DFT results

crystal	space group	functional	remark	energy to give off solid Se [eV per Se atom]
ZrMg$_2$Se$_4$	Cmmm	r2SCAN+rVV10	the crystal is unstable	0.99
AlSiSe	R$\bar{3}$m	r2SCAN+rVV10	-	1.71
AlScMgSe$_4$	Imma	r²SCAN	the crystal is unstable	1.54
Cd2TeSe	R3m	r2SCAN+rVV10	the crystal is unstable	1.38
InSbSe	Pm	r2SCAN+rVV10	the crystal is unstable	0.82
ordered CdTe$_{0.25}$Se$_{0.75}$	Pmm2	r2SCAN+rVV10	-	1.43
ordered AlGe$_{0.75}$Si$_{0.25}$Se	Pm	r2SCAN+rVV10	the crystal is unstable	1.72
YInSe2	R-3m	r2SCAN+rVV10	the crystal is unstable	1.04
Al$_4$In$_3$RbSe$_8$	P1	r2SCAN+rVV10	the crystal is unstable	1.57